- Cs2OsCl5Br (space group I4mm, tetragonal), S at the Br position (SBr), 1 out of 4: DFT-PBEsol substitution energy E_sub 1.1 eV
- Cu2HgSnTe4 (space group I-42m), In substituting for Cu, 1 in 8: r2SCAN+rVV10 substitution energy E_sub 0.5 eV
- β-InSe (space group P63/mmc), Nb substituting for Se, 1 in 16: BEEF-vdW (remark: doubtful: it includes the strain energy of another functional's geometry) substitution energy E_sub 4.6 eV
- Ta2NbW4 (space group Cm, monoclinic), Hf at the Ta position (HfTa) (8-fold site), 1 out of 8: PET-OMAD-S (machine-learned potential) substitution energy E_sub 0.6 eV
- TaW6Mo (space group Cmmm, orthorhombic), Pb at the Mo position (PbMo), 1 out of 4: r2SCAN+rVV10 substitution energy E_sub 3.5 eV
- pyrite-type PdN2 (space group Pa-3), Co substituting for Pd, 1 in 16: DFT-HSE06 (remark: doubtful: it includes the strain energy of another functional's geometry) substitution energy E_sub 0.5 eV
- TaB2 (space group P-3m1, trigonal), Re at the Ta position (ReTa), 1 out of 18: DFT (LDA) (remark: doubtful: it includes the strain energy of another functional's geometry) substitution energy E_sub 2.8 eV
- MgCd7Te8 (space group R3m, rhombohedral), Se at the Te position (SeTe) (site 2 of 8), 1 out of 24: r2SCAN+rVV10+SOC (remark: doubtful: it includes the strain energy of another functional's geometry) substitution energy E_sub -0.4 eV
- perovskite YTiO3 (space group Pnma, orthorhombic), W at the Ti position (WTi), 1 out of 8: DFT-r2SCAN substitution energy E_sub 5.0 eV
- MgNi2AsO6 (space group R3, rhombohedral), Te at the As position (TeAs), 1 out of 4: DFT-PBEsol substitution energy E_sub 1.3 eV
- Y2Pt3PdGa4 (space group C222, orthorhombic), Al at the Ga position (AlGa) (site 2 of 3), 1 out of 12: DFT-HSE06 substitution energy E_sub -0.4 eV
- CoNi7Si2Ge2 (space group Pm, monoclinic), Al at the Ni position (AlNi) (next to 1 Co, 1 Ge, 7 Ni and 4 Si), 1 out of 14: r2SCAN+rVV10 substitution energy E_sub 0.8 eV